Ga₂CaSiPN₃ (space group Cm) by DFT-PBEsol (remark: doubtful: the cell and its end members may not have kept one structure) -> energy of mixing from CaGa2SiN4 and CaGa2SiP4 in the I-42m structure 91.99 meV/atom